Calculated properties

We ran PBE0-D3(BJ) on the gas-phase reaction SnH2Me2 → SnHMe2 + H and found that its bond dissociation enthalpy, ΔH_298 is 307.9 kJ/mol and its reaction entropy at 298 K and 1 bar is 123 J/(mol K).

When the gas-phase reaction Ir(dmae)3 → Ir(dmae)2 + dmae (dmae: 2-dimethylaminoethoxo) is calculated with PBE0-D3(BJ) (remark: not checked against measurements; the functionals disagree widely), the bond dissociation enthalpy, ΔH_298 is 194.5 kJ/mol and the reaction entropy at 298 K and 1 bar is 264 J/(mol K).

We ran r2SCAN-D4//PBE0-D3(BJ) on the gas-phase reaction GeH2F2 → GeH2F + F and found that its bond dissociation enthalpy, ΔH_298 is 531.2 kJ/mol.

We ran r2SCAN-D4//PBE0-D3(BJ) on the gas-phase reaction SeMe(OtBu) → SeMe + OtBu (remark: not checked against measurements) and found that its bond dissociation enthalpy, ΔH_298 is 209.5 kJ/mol.

When the gas-phase reaction InCl2(SMe) → InCl2 + SMe is calculated with ωB97M-V//PBE0-D3(BJ) (remark: not checked against measurements), the bond dissociation enthalpy, ΔH_298 is 271.7 kJ/mol, the ΔG_rxn at 298 K and 1 bar is 224 kJ/mol, the ΔG_rxn at 500 K and 1 bar is 189 kJ/mol and the ΔG_rxn at 700 K and 1 bar is 155 kJ/mol.

When the gas-phase reaction BiMe2(NEtMe) → BiMe2 + NEtMe is calculated with ωB97M-V//PBE0-D3(BJ) (remark: not checked against measurements), the bond dissociation enthalpy, ΔH_298 is 173.4 kJ/mol, the ΔG_rxn at 298 K and 1 bar is 115 kJ/mol, the ΔG_rxn at 500 K and 1 bar is 76 kJ/mol and the ΔG_rxn at 700 K and 1 bar is 38 kJ/mol.

When the gas-phase reaction YCp2(CF3) → YCp2 + CF3 is calculated with PBE0-D3(BJ) (remark: not checked against measurements), the bond dissociation enthalpy, ΔH_298 is 338.7 kJ/mol and the reaction entropy at 298 K and 1 bar is 172 J/(mol K).

We ran CCSD(T)//PBE0-D3(BJ) on the gas-phase reaction RuCp(allyl)(CO) → RuCp(allyl) + CO and found that its bond dissociation enthalpy, ΔH_298 is 205.0 kJ/mol.

When the gas-phase reaction Al(iPr)3 → Al(iPr)2 + iPr is calculated with PBE0-D3(BJ) (remark: not checked against measurements), the bond dissociation enthalpy, ΔH_298 is 276.4 kJ/mol and the reaction entropy at 298 K and 1 bar is 187 J/(mol K).

We ran CCSD(T)//PBE0-D3(BJ) on the gas-phase reaction BiH2(OH) → BiH2 + OH (remark: not checked against measurements) and found that its bond dissociation enthalpy, ΔH_298 is 278.0 kJ/mol.

We ran ωB97M-V//PBE0-D3(BJ) on the gas-phase reaction TaCl4(OiPr) → TaCl3(OiPr) + Cl and found that its bond dissociation enthalpy, ΔH_298 is 372.3 kJ/mol, its ΔG_rxn at 298 K and 1 bar is 328 kJ/mol, its ΔG_rxn at 500 K and 1 bar is 297 kJ/mol and its ΔG_rxn at 700 K and 1 bar is 266 kJ/mol.

When the gas-phase reaction V(vinyl)Cl3 → VCl3 + vinyl is calculated with ωB97M-V//PBE0-D3(BJ) (remark: not checked against measurements; unsure, as CCSD(T) disagrees), the bond dissociation enthalpy, ΔH_298 is 190.9 kJ/mol, the ΔG_rxn at 298 K and 1 bar is 141 kJ/mol, the ΔG_rxn at 500 K and 1 bar is 106 kJ/mol and the ΔG_rxn at 700 K and 1 bar is 72 kJ/mol.

When the gas-phase reaction BMe2(nBu) → BMe2 + nBu is calculated with PBE0-D3(BJ) (remark: not checked against measurements), the bond dissociation enthalpy, ΔH_298 is 404.5 kJ/mol and the reaction entropy at 298 K and 1 bar is 190 J/(mol K).

When the gas-phase reaction Mo(CO)5(PMe3) → Mo(CO)4(PMe3) + CO is calculated with PBE0-D3(BJ) (remark: this method missed its lab check), the bond dissociation enthalpy, ΔH_298 is 176.9 kJ/mol and the reaction entropy at 298 K and 1 bar is 147 J/(mol K).

We ran r2SCAN-D4//PBE0-D3(BJ) on the gas-phase reaction Hf(vinyl)4 → Hf(vinyl)3 + vinyl (remark: not checked against measurements) and found that its bond dissociation enthalpy, ΔH_298 is 325.4 kJ/mol.

We ran PBE0-D3(BJ) on the gas-phase reaction MgMe2 → MgMe + Me (remark: not checked against measurements) and found that its bond dissociation enthalpy, ΔH_298 is 251.7 kJ/mol and its reaction entropy at 298 K and 1 bar is 134 J/(mol K).

When the gas-phase reaction GeMe3(SiMe3) → GeMe3 + SiMe3 is calculated with CCSD(T)//PBE0-D3(BJ), the bond dissociation enthalpy, ΔH_298 is 318.9 kJ/mol.

When the gas-phase reaction GaCl2(NEtMe) → GaCl2 + NEtMe is calculated with ωB97M-V//PBE0-D3(BJ) (remark: not checked against measurements), the bond dissociation enthalpy, ΔH_298 is 304.5 kJ/mol, the ΔG_rxn at 298 K and 1 bar is 249 kJ/mol, the ΔG_rxn at 500 K and 1 bar is 210 kJ/mol and the ΔG_rxn at 700 K and 1 bar is 172 kJ/mol.

We ran ωB97M-V//PBE0-D3(BJ) on the gas-phase reaction PtCl4 → PtCl3 + Cl (remark: not checked against measurements; the functionals disagree widely) and found that its bond dissociation enthalpy, ΔH_298 is 165.3 kJ/mol, its ΔG_rxn at 298 K and 1 bar is 122 kJ/mol, its ΔG_rxn at 500 K and 1 bar is 92 kJ/mol and its ΔG_rxn at 700 K and 1 bar is 64 kJ/mol.

When the gas-phase reaction Mo(nPr)Cl5 → MoCl5 + nPr is calculated with PBE0-D3(BJ), the bond dissociation enthalpy, ΔH_298 is 57.6 kJ/mol and the reaction entropy at 298 K and 1 bar is 203 J/(mol K).

We ran CCSD(T)//PBE0-D3(BJ) on the gas-phase reaction AlH3(NMe3) → AlH2(NMe3) + H (remark: not checked against measurements) and found that its bond dissociation enthalpy, ΔH_298 is 370.2 kJ/mol.

We ran CCSD(T)//PBE0-D3(BJ) on the gas-phase reaction SiF3(iPr-amd) → SiF3 + iPr-amd (iPr-amd: N,N'-diisopropylacetamidinato) (remark: not checked against measurements) and found that its bond dissociation enthalpy, ΔH_298 is 462.5 kJ/mol.

When the gas-phase reaction Ta(OEt)5 → Ta(OEt)4 + OEt is calculated with r2SCAN-D4//PBE0-D3(BJ) (remark: not checked against measurements), the bond dissociation enthalpy, ΔH_298 is 415.9 kJ/mol.

When the gas-phase reaction Li(OEt) → Li + OEt is calculated with CCSD(T)//PBE0-D3(BJ) (remark: not checked against measurements), the bond dissociation enthalpy, ΔH_298 is 380.7 kJ/mol.